First-principles data

Q: What does PBEsol on HSE06 geometries give for Hf on Al's site next to Ti on Al's site in wurtzite AlN (P63mc) (charge 0, spin 1, about C1 symmetry, nucleus: Al with 4 N at 1.82 to 1.90 Å, 3.23 Å from the atom with the most spin) (remark: the isotropic part lacks core polarization)?
A: The ²⁷Al isotropic hyperfine coupling constant is 28.6 MHz and the b(²⁷Al) = (A_∥ − A_iso)/2 is 1.51 MHz.

Q: What does DD-PBE0 on HSE06 geometries give for a complex of gallium on the aluminum site and zirconium on the aluminum site in α-aluminum(III) oxide (charge 0, spin 1/2, about C1 symmetry, nucleus: Al with 6 O at 1.84 to 2.01 Å, 3.5 Å from the atom with the most spin) (remark: this charge is never the stable one; the isotropic part lacks core polarization)?
A: The ²⁷Al isotropic hyperfine coupling constant is 23.0 MHz and the b(²⁷Al) = (A_∥ − A_iso)/2 is 1.36 MHz.